MS1 predicts that a Li dopant on a Mg site (Li_Mg) in Mg4LaY in F-43m (1/32 substitution) has a near-Fermi-level density of states (DOS, window half-width ≈ 0.4 eV) of 0.953 states/eV per atom.
r2SCAN+rVV10 gives TiMo3Se4Te4 in P3m1 a theoretical gap between the highest occupied and lowest unoccupied levels of 0.000 eV.
HSE06 predicts that Li3RhH4 in Cmcm has a theoretical largest energy gap near the Fermi level of 1.058 eV and a theoretical gap between the highest occupied and lowest unoccupied levels of 1.058 eV.
rVV10 predicts that HfZrTa2Se8 in C2/m has an enthalpy of formation of -0.99 eV atom⁻¹.
r2SCAN+rVV10 predicts that W3VS4Te4 in P3m1 has a near-EF spin polarization of -27.15 % and a largest atomic spin magnetic moment of 1.011 Bohr magnetons.
SCAN gives In2Ga2S3Se in Cm a me* of 0.19 m_e.
SevenNet-l3i5 (machine-learned potential) predicts that the (10-10) face of TaWCo4 in P-3m1 (slab thickness = 4.0 Å) has a specific surface energy of 2.53 J/m^2.
r2SCAN+D3(BJ)-ATM predicts that the (110) face of RuPt in P4/nmm (slab thickness = 7.6 Å) has a specific surface energy of 2.97 J/m^2.
r²SCAN predicts that the (010) face of InGa3N2As2 in Cm (slab thickness = 3.6 Å) has a theoretical energy gap of 2.12 eV.
BEEF-vdW predicts that a neutral Pd monovacancy (V_Pd) (site 2 of 4) in Pd7Cu3 in C2/m (30-atom host supercell) has a near-Fermi-level density of states (DOS, window half-width ≈ 0.4 eV) of 1.032 states/eV per atom.
HSE06 gives the (001) face of Sc3Zn4Al2 in C2/m (slab thickness = 14.5 Å) a theoretical energy gap of 0.00 eV.
r2SCAN+rVV10 gives CoTeI in C2/m a theoretical min. direct gap of 0.751 eV.